Ti-doped Zn$_{2}$SnO$_{4}$ (P$_{4122}$), 12.5% Ti_Zn, 3.1×10²¹ cm⁻³, periodic array of neutral dopants, site beside 6 O, at the undoped r2SCAN lattice, site symmetry 2 by r²SCAN (remark: not checked against measurements) → average Ti nearest-neighbor distance 2.066 angstrom, shortest bond length around Ti 2.023 angstrom, longest bond distance from Ti to its first coordination shell 2.144 angstrom, Ti off-center displacement 0.03 angstrom, total magnetic moment per dopant 1.05 μB, average first-nearest-neighbor (1NN) distance at the host site prior to substitution 2.123 angstrom